r2SCAN+U gives Li3MnFe2(BO3)3 (P1, No. 1) a hole mass (along a) of 26 m_e.

DFT-r2SCAN predicts that BaCaPb (Pnma) has a hole mass (along a) of 0.52 m_e, a hole mass (along b) of 0.59 m_e and a hole mass (along c) of 4.0 m_e.

r2SCAN+rVV10 predicts that Bi2Te2BrCl (P3m1) has a hole mass (in the ab plane) of 1.1 m_e and a hole mass (along c) of 0.65 m_e.

DFT-r2SCAN predicts that CsBaPdO3 (C2/m, No. 12) has a hole mass (along b) of 2.4 m_e and a hole mass (along c) of 5.0 m_e.